DFT results

1. HfO₄Si (I4₁/amd), titanium at the hafnium position adjacent to a silicon-site vacancy, charge -3, spin 1/2, about Cs symmetry, nucleus: O with 1 Si at 1.62 Å and 2 Hf at 2.26 to 2.27 Å, 2.21 Å from the atom with the most spin: PBEsol on HSE06 geometries ¹⁷O hyperfine coupling (A_xx + A_yy + A_zz)/3 -73.9 MHz, A_dip(¹⁷O) (A∥ = A_iso + 2A_dip) -17.5 MHz, quadrupolar coupling constant χ of oxygen-17 -4.09 MHz, spin-up minus spin-down electron count in the atom's Voronoi cell 0.111 electrons
2. HfO2 (Pca21), F on O's site next to Sr on Hf's site, charge 0, spin 1/2, on the O site with 3 Hf at a mean 2.10 Å, about C1 symmetry, nucleus: O with 1 O at 2.07 Å, 2 Hf at 2.08 Å and 1 Sr at 2.33 Å, with the most spin: DD-PBE0 on HSE06 geometries (remark: this charge is never the stable one; the electron may be partly the host's own) ¹⁷O hyperfine coupling (A_xx + A_yy + A_zz)/3 -52.4 MHz, A_dip(¹⁷O) (A∥ = A_iso + 2A_dip) -95.0 MHz, quadrupolar coupling constant χ of oxygen-17 -9.72 MHz, spin-up minus spin-down electron count in the atom's Voronoi cell 0.584 electrons
3. sapphire (Al₂O₃), platinum at the aluminum position, charge +2, spin 1/2, about C1 symmetry, nucleus: O with 4 Al at 1.84 to 2.05 Å, 3.46 Å from the atom with the most spin: DD-PBE0 on HSE06 geometries ¹⁷O hyperfine coupling (A_xx + A_yy + A_zz)/3 -4.41 MHz, A_dip(¹⁷O) (A∥ = A_iso + 2A_dip) -5.45 MHz, quadrupolar coupling constant χ of oxygen-17 2.49 MHz, spin-up minus spin-down electron count in the atom's Voronoi cell 0.029 electrons
4. monoclinic ZrO2 (P21/c), Si on Zr's site next to interstitial H, charge 0, spin 1/2, about C1 symmetry, nucleus: O with 1 Si at 1.63 Å and 2 Zr at 2.13 to 2.24 Å, 1.63 Å from the atom with the most spin: DD-PBE0 on HSE06 geometries (remark: this charge is never the stable one) ¹⁷O hyperfine coupling (A_xx + A_yy + A_zz)/3 -45.2 MHz, A_dip(¹⁷O) (A∥ = A_iso + 2A_dip) -8.71 MHz, quadrupolar coupling constant χ of oxygen-17 -3.10 MHz, spin-up minus spin-down electron count in the atom's Voronoi cell 0.051 electrons